DFT results

compound; space group; system; functional; remark; result; observed
orthorhombic OsB2; Pmmn; point defect Pt_Os, 1 in 8; PBEsol; -; "unit cell dimension a 2.884 Å; lattice constant b 4.696 Å; lattice constant c 4.070 Å; mean distance between the dopant and its 8 nearest neighbours 2.239 Å; atomic volume change ΔΩ/Ω0 1.022 %"; -
WGe2 (100) surface; I4/mmm; 6.7 Å film; PBEsol; -; vacuum work function 4.7 eV; -
Al4Cu2Ni (11-20) surface; R3m; 4.1 Å film; PBE; -; vacuum work function 4.2 eV; -
NbTaCN; P3m1; -; PBEsol; -; DOS near EF (about ±0.4 eV) 0.562 states/eV per atom; -
PtSnS2Se2; Pm; isolated sheet, 1 layer; PBE+D3(BJ); -; energy of cleavage 0.5 J m-2; -
LiNbO3-type TaLiO3; -; -; PW91; -; highest Γ-point phonon frequency of the simulation cell 890.9 cm⁻¹; -
wurtzite AlP; P63mc; neutral point defect P_Al, 48-atom cell, P-rich; r2SCAN+D3(BJ)-ATM; -; energy of formation 2.0 eV; -
SnO2 (0001) surface; P3121; 12.8 Å film; HSE06@PBE; -; electron affinity χ 5.8 eV; SnO2 (rutile, P42/mnm): electron affinity 4.5 eV (approximate, from conduction band minimum versus vacuum)
stishovite (SiO2); P42/mnm; P substituting for O, under -3.6% of biaxial strain in the (001) plane, 1 in 16; PBE; -; "unit cell dimension a 4.081 Å; lattice constant c 2.915 Å; mean distance between the dopant and its 3 nearest neighbours 2.082 Å; atomic volume change ΔΩ/Ω0 6.046 %"; -
Al2Cu; -; (110) film, about 12 Å thick, with In for the outermost Al; PBEsol; -; DOS near EF (about ±0.2 eV) 0.336 states/eV per atom; -
SnSi2CGe2 (010) surface; Imm2; 7.7 Å film; LDA; -; specific surface energy 1.2 J m-2; -
Bi2Sb2SeTe5; Pm; isolated sheet, 2 layers; HSE06@PBE; doubtful; electron affinity χ 4.1 eV; -
FeB-type ZrGe; -; -; LDA; -; cell volume per atom 18 Å^3/atom; -
VTaO5 (010) surface; P21/m; 5.6 Å film; PBEsol; -; ionization potential (IP) 6.9 eV; -
CsCNS (100) surface; Pnma; 8.2 Å film; PBE; -; specific surface energy 0.1 J m-2; -
In2CS; R3m; -; PBE0; -; calculated electronic band gap 0.9 eV; -